[PBEsol on HSE06 geometries] diamond cubic Si (space group Fd-3m), In on Si's site next to interstitial Fe, charge +1, spin 2, about Cs symmetry, nucleus: Si with 4 Si at 2.36 to 2.41 Å and 1 Fe at 2.83 Å, 2.83 Å from the atom with the most spin (remark: another electronic state than HSE06's; not a gapped ground state in this method): net spin on the atom (in its Voronoi cell) = 0.002 electrons
[DD-PBE0 on HSE06 geometries] 4H-SiC (space group P63mc), Cl on C's site, 4H polytype, charge 0, spin 1/2, on the hexagonal site of C, about Cs symmetry, nucleus: Si with 4 C at 1.89 to 1.90 Å and 1 Si at 2.64 Å, 2.64 Å from the atom with the most spin: net spin on the atom (in its Voronoi cell) = 0.056 electrons
[PBEsol on HSE06 geometries] low quartz (silica), Fe substitutional on Si, charge +1, spin 3/2, about C2 symmetry, nucleus: Si with 4 O at 1.60 to 1.69 Å, 3.13 Å from the atom with the most spin, mean of 2 alike: net spin on the atom (in its Voronoi cell) = 0.011 electrons
[r2SCAN on HSE06 geometries] monoclinic hafnium oxide (space group P2₁/c), Mo substitutional on Hf, charge 0, spin 1, about C1 symmetry, nucleus: Hf with 7 O at 2.04 to 2.25 Å, 3.41 Å from the atom with the most spin: net spin on the atom (in its Voronoi cell) = 0.005 electrons
[hybrid DFT (HSE06)] beta-silicon nitride (space group P6₃/m), vacancy on the Si sublattice, charge -3, spin 1/2, about Cs symmetry, nucleus: Si with 4 N at 1.66 to 1.74 Å, 1.66 Å from the atom with the most spin: net spin on the atom (in its Voronoi cell) = 0.005 electrons, net s spin on the atom (in its PAW sphere) = -0.003 electrons, net p spin on the atom (in its PAW sphere) = -0.005 electrons, net d spin on the atom (in its PAW sphere) = 0.008 electrons